| Formula | Symmetry | Case | Functional | Remark | Result |
|---|---|---|---|---|---|
| Sc3C | R-3c | in the Sc3O lattice | GGA-PBEsol | - | density of states within about 0.2 eV of the Fermi level 1.276 states/eV per atom |
| HfTa2C2 | Immm | - | SCAN+rVV10 | - | density of states within about 0.2 eV of the Fermi level 0.283 states/eV per atom |
| AgSbS | Pmn2_1 | in the CuSbS lattice | TASK | - | density of states within about 0.2 eV of the Fermi level 0.280 states/eV per atom |
| Zr2RuGe | P2_1/m | - | r2SCAN+rVV10 | - | density of states within about 0.2 eV of the Fermi level 0.465 states/eV per atom |
| Ti6PdPt | Pm-3 | - | r2SCAN+D3(BJ)-ATM | - | density of states within about 0.2 eV of the Fermi level 1.200 states/eV per atom |
| SrCa3Ag | Pm-3m | - | r2SCAN+rVV10 | doubtful | density of states within about 0.2 eV of the Fermi level 1.074 states/eV per atom |
| LaLuS2 | R3m | - | LDA (VWN) | - | density of states within about 0.2 eV of the Fermi level 0.340 states/eV per atom |
| Cu3Te2 | P4mm | in the Ag3Te2 lattice | GGA-PBEsol | doubtful: a control may not isolate what it is meant to, or may not be quite as described | density of states within about 0.2 eV of the Fermi level 0.460 states/eV per atom; Drude plasma energy (mean over directions) 2.950 eV; Drude plasma energy (in the basal plane) 3.479 eV; Drude plasma energy (along c) 1.378 eV; resistivity times mean free path, ρλ (mean over directions) 26.07 10⁻¹⁶ Ω m²; resistivity times mean free path, ρλ (in the basal plane) 19.17 10⁻¹⁶ Ω m² |
| HfNbSe2Te2 | P-3m1 | - | rVV10 | - | density of states within about 0.2 eV of the Fermi level 0.508 states/eV per atom; shear modulus (Hill average) 23.20 GPa; Young's modulus (Hill average) 57.18 GPa; elastic constant C11 100.0 GPa; elastic constant C12 22.03 GPa; elastic constant C13 13.56 GPa |
| Sc2Ru3Ir | R-3m | - | WC | - | density of states within about 0.2 eV of the Fermi level 0.878 states/eV per atom |
| V2Sn | I4/mmm | at 9 GPa | GGA-PBEsol | - | density of states within about 0.2 eV of the Fermi level 0.658 states/eV per atom; mean Fermi velocity 3.323 10⁵ m/s |
| Li2BaMg2Ge2 | R-3m | - | DFT-LDA | - | density of states within about 0.2 eV of the Fermi level 0.136 states/eV per atom |
| NbWMo4 | Cmmm | - | r2SCAN+rVV10 | - | density of states within about 0.2 eV of the Fermi level 0.472 states/eV per atom |
| Pt3Ni2Ag | P4/mmm | - | vdW-DF-C09 | - | density of states within about 0.2 eV of the Fermi level 1.349 states/eV per atom; spin polarisation near the Fermi level -29.64 %; largest spin moment on one atom 0.584 μB |
| VWSe2Te2 | P3m1 | - | MS-PBEl | - | density of states within about 0.2 eV of the Fermi level 0.138 states/eV per atom; spin polarisation near the Fermi level -21.57 %; largest spin moment on one atom 1.047 μB |
| Ga3B2NAs4 | R3m | - | HSE03 | - | density of states within about 0.2 eV of the Fermi level 0.043 states/eV per atom |
| SnTi2Se6 | R-3 | - | rVV10 | - | density of states within about 0.2 eV of the Fermi level 0.453 states/eV per atom |
| LaPdGe2Si | I4mm | under biaxial strain of +2% in the (100) plane, other dimensions fixed | HISS | - | density of states within about 0.2 eV of the Fermi level 0.205 states/eV per atom; mean in-plane stress, positive in tension 4.431 GPa |
| Mg3Sc3Zn2Al | P-62m | in the Mg3Y3Zn2Al lattice | SCAN | - | density of states within about 0.2 eV of the Fermi level 0.616 states/eV per atom |
| CaAg3Ga2 | Cmmm | (001) in-plane biaxial strain of -2% | MS2 | - | density of states within about 0.2 eV of the Fermi level 0.315 states/eV per atom |
| Ge3S2Se3Te | P3m1 | in the Hf3S2Se3Te lattice | r2SCAN+rVV10 | - | density of states within about 0.2 eV of the Fermi level 0.227 states/eV per atom |
| InB4P3As2 | I-4m2 | - | r2SCAN+SOC | - | density of states within about 0.2 eV of the Fermi level 0.236 states/eV per atom |
| Ba2Zn2SiPb | P-6m2 | +2.25% shear, axes [1-100] and [11-20] | HSE | - | density of states within about 0.2 eV of the Fermi level 0.236 states/eV per atom; energy relative to the unstrained cell 1.537 meV/atom; shear stress 0.668 GPa |
| Zr5CN4 | P-6m2 | in the Nb5CN4 lattice | TM | - | density of states within about 0.2 eV of the Fermi level 0.566 states/eV per atom |